When orthorhombic NiTeO₃ in Pnma is calculated with r2SCAN+U, the maximal altermagnetic spin-splitting energy is 0.11 eV, the avg. altermagnetic splitting ΔE_avg is 0.029 eV and the energy gain of the most stable altermagnetic configuration over the lowest non-altermagnetic one is 3.0 meV per magnetic atom.
When orthorhombic terbium chromium oxide (TbCrO₃) in Pnma is calculated with DFT (r2SCAN), the maximal altermagnetic spin-splitting energy is 0.10 eV, the avg. altermagnetic splitting ΔE_avg is 0.017 eV and the energy gain of the most stable altermagnetic configuration over the lowest non-altermagnetic one is 5.2 meV per magnetic atom.